Simulation summary

With r2SCAN, we obtain for the hcp Ti(0001) / bcc Mo(110) junction (the lowest in energy of 3 small samples, listed from the bottom up, matched at 14:15 surface cells, strained by up to 0.7%, close-packed rows parallel, with about 25% of the atoms exchanged at random between the two interfacial planes) (remark: the mixing is imposed, and needn't be stable) a minimum Ti-Mo distance between the bottom Ti layer and the top Mo layer of 2.54 angstrom.